Calculated properties

## trigonal Sc3AgIn2 (No. 164)
HSE06 results
DOS within ~0.4 eV of E_F: 0.526 states/eV per atom